DFT results

At the DFT-LDA level, a neutral As vacancy (site 6 of 6) in GaAlAs2 (Cm) (36-atom cell, from the pure elements) (remark: doubtful: it includes the strain energy of another functional's geometry) shows a formation energy of 3.41 eV.
According to DFT (PBEsol), the (112̄0) surface of Ag1 Al1 (No. 187) (10.2 Å film) has a work function of 4.10 eV.